Simulation summary

1. C$_{14}$H$_{12}$N$_2$Te$_4$ [P-1, #2], at a pressure of 2 GPa: HSE06+D3(BJ) calculated band gap 0.00 eV
2. Sn2Sb2Te3S2 [Cm]: DFT (r2SCAN) shortest distance from Sn to its first shell of neighbours 2.714 Å, longest distance from Sn to its first shell of neighbours 3.298 Å
3. Sr3Bi2Se6 [R-3m]: r²SCAN+D3(BJ) volume 29.7 Å³ per atom
4. NbW7 [P4/mmm]: r²SCAN+SOC volume 16.1 Å³ per atom
5. CsMgBiCl$_6$ [P312, #149], at a pressure of 3 GPa: N12 volume 29.3 Å³ per atom
6. Ta$_2$VO$_6$ [P4$_2$/mnm, #136], ε$_{biax}$ = +2% in the (001) plane: DFT (r2SCAN) (remark: not the ground state) onset of strong absorption (10 per μm) 1.297 eV, reflectance at 589 nm 16.62 %, refractive index at 589 nm 1.928, extinction coefficient at 589 nm 0.823, refractive index at 193 nm 2.175, extinction coefficient at 193 nm 1.236
7. L12 TiPd3 [Pm-3m], -2.4% biaxial strain in the (111) plane: mBEEF (remark: doubtful: the average over energy may be far from the value at the Fermi level itself, and can even change the other way) density of states within about 0.2 eV of the Fermi level 0.365 states/eV per atom, mean Fermi velocity 2.667 10⁵ m/s
8. BAl$_4$P$_4$As [I-4, #82]: DFT (PBEsol) lowest optical phonon at the zone centre (negative if imaginary) 138.5 cm⁻¹, mean electronic relative permittivity 9.682, long-wavelength refractive index (mean over directions) 3.112
9. Pt$_2$In$_3$ [P-3m1, #164], [0001] axis strained uniaxially by -1.5%: DFT (PBEsol) density of states within about 0.2 eV of the Fermi level 0.245 states/eV per atom, energy relative to the unstrained cell 1.856 meV/atom, uniaxial stress, positive in tension -2.142 GPa
10. TcPt$_3$O$_6$ [Cmmm, #65], ε$_{biax}$ = +1.5% in the (010) plane: vdW-DF3-opt1 density of states within about 0.2 eV of the Fermi level 0.437 states/eV per atom, energy relative to the unstrained cell 5.008 meV/atom, mean in-plane stress, positive in tension 5.115 GPa
11. CoNiCuAl$_2$ [P3m1, #156]: DFT (r2SCAN) formation energy -0.23 eV per atom
12. Pt$_2$NiAgCo$_8$ [P2/m, #10], lattice fixed to that of Pt$_2$NiAgCu$_8$: hybrid DFT (HSE06) calculated band gap 0.00 eV